3-atom rhodium cluster adsorbed on the α-cristobalite SiO2(101) surface bearing 2.4 trimethylsiloxy and 2.4 OH groups per nm², best structure from the search, no reaction with the substrate / PBEsol (remark: the same calculation in r2SCAN+rVV10 missed its lab check; may include a change of the surface itself; an atom lies within the surface; rests on an intact structure that is metastable against reacting with the surface; a cluster changed between flat and heaped in this method; the flat form isn't level) / energy per atom relative to the bulk metal: 3.39 eV / binding energy per atom against free atoms (positive if bound): 3.28 eV
2-atom Ir cluster on TiN(111), with a full layer of O in the places of the next N, and H on one O in three, best structure from the search, no reaction with the substrate / PBEsol (remark: the same calculation in r2SCAN+rVV10 missed its lab check; rests on an intact structure that is metastable against reacting with the surface; an idealized termination) / energy per atom relative to the bulk metal: 4.67 eV / binding energy per atom against free atoms (positive if bound): 3.71 eV
3-atom Ir cluster on the clean buckled-dimer Si(100)-p(2×2) surface, most stable isomer identified, with any surface reaction / r2SCAN+rVV10 (remark: this method missed its lab check; an atom lies within the surface; it reacts with the surface, and a lower structure may well be missing) / energy per atom relative to the bulk metal: 0.05 eV / binding energy per atom against free atoms (positive if bound): 7.52 eV
Cu ad-cluster of 3 atoms on a freestanding MoS2 sheet one layer thick, lacking one in 16 of its top S atoms, best structure from the search, no reaction with the substrate / PBEsol (remark: the same calculation in r2SCAN+rVV10 missed its lab check) / energy per atom relative to the bulk metal: 1.07 eV / binding energy per atom against free atoms (positive if bound): 3.00 eV
Ru_2 cluster on the clean m-HfO2(-111) surface, best structure from the search, no reaction with the substrate / PBEsol (remark: the same calculation in r2SCAN+rVV10 missed its lab check) / energy per atom relative to the bulk metal: 3.56 eV / binding energy per atom against free atoms (positive if bound): 4.21 eV